DFT results

Formula, Symmetry, Method, Result, measured
CsPb2Ta3O10, Amm2, HSE, computed least direct gap 4.53 eV, -
CsLuF4, Cmcm, r²SCAN, volume 20.8 Å³/atom, -
AuGaTe, R3m, r²SCAN, density 7.15 g/cm³; energy above competing phases 175 meV/atom; cohesive energy 2.97 eV/atom, -
NbB2, R-3m, r²SCAN, rise of pressure for each kelvin at fixed volume and 300 K by r2SCAN 4.01 MPa/K, -
FeRhIr4, Pmmm, r²SCAN, volume 13.8 Å³/atom, -
CuBeF4, P21/c, r²SCAN+rVV10, energy above competing phases 33 meV/atom, -
half-Heusler YPdBi, F-43m, r²SCAN, density 8.98 g/cm³; energy above competing phases -144 meV/atom; cohesive energy 4.55 eV/atom, -
CoPS, P2/m, r²SCAN, density 5.01 g/cm³; energy above competing phases 139 meV/atom; cohesive energy 4.17 eV/atom; states at Fermi level 0.19 per eV per atom, "CoPS (pyrite-type derivative, tetragonal): density 5.08 g/cm³ (298 K, X-ray density)"
Bi2CdS4, Fd-3m, GGA-PBE, computed band gap 0.75 eV, -
Bi2InTe4I, C2/m, r²SCAN, energy of formation -0.33 eV/atom, -
K2PdSeS, C2/m, r²SCAN+rVV10, energy of formation -1.06 eV/atom, -
Hf2O, P-3m1, "PET-OMAD, Reuss's bound at 300 K (on a structure that the potential relaxed and DFT didn't)", Reuss bulk modulus at 300 K by a learned potential 165 GPa, -
BiSBr, P4/nmm, r²SCAN+rVV10, density 5.88 g/cm³; energy above competing phases 157 meV/atom; cohesive energy 2.87 eV/atom, "BiSBr (Pnma): density 6.83 g/cm³ (298 K, X-ray)"
Ir2Te3, Pbcn, r²SCAN, net moment 0.00 μB/atom, -
LiInI, C2/m, r²SCAN+rVV10, energy of formation -0.82 eV/atom, -
SrB2S4, I422, r²SCAN, net moment 0.00 μB/atom, -
GeSbAs, Pnma, HSE, computed band gap 0.45 eV, -
YFe2SiC, Cmcm, r²SCAN, volume 13.6 Å³/atom, -
Li7Mg4N5, R-3m, r²SCAN, quadrupole resonance frequency of ⁷Li 0.401 MHz; quadrupole coupling of ⁷Li 0.803 MHz, -
clinopyroxene CaZnGe2O6, -, r²SCAN with independent particles and HSE06's gap, electronic permittivity by independent particles 3.26; Abbe number 47.0; spread of the onset of absorption between polarisations 0.36 eV; absorption coefficient at 589 nm 0.00 per μm, -
TlInSe2, R3m, HSE, computed least direct gap 1.21 eV, "TlInSe2 (TlSe type, I4/mcm): smallest direct gap 1.36 eV (single crystal, forbidden direct transition, extrapolated to zero pressure, optical absorption)"
CaC2-type BaC2, -, HSE, computed band gap 2.86 eV, -
LaNiC2, Amm2, r²SCAN, phonon-limited resistivity at 300 K along the best direction in r2SCAN 59.87 μΩ cm; ratio of the highest to the lowest resistivity by direction in r2SCAN 1.8; phonon-limited resistivity at 77 K by Ziman's formula in r2SCAN 8.30 μΩ cm; rise of the phonon-limited resistivity with temperature at 300 K in r2SCAN 0.424 % per K; Drude lifetime of the electrons at 300 K in r2SCAN 6.2 fs; plasma energy in r2SCAN 3.16 eV, -
MnThSe3, Cmcm, r²SCAN, density 7.17 g/cm³; energy above competing phases 7 meV/atom; cohesive energy 4.94 eV/atom, -